r2SCAN with HSE06 band edges predicts that a Cr interstitial defect (Crᵢ) in ordered In₀.₂₅Al₀.₇₅As (space group P-43m) (ordered alloy, chemical potentials referenced to the elemental phases) (remark: a lower state may be missing; not checked against measurements) has a formation energy (E_F = E_g/2) of 1.64 eV and a favored charge state for the Fermi level at the gap center of 1 e.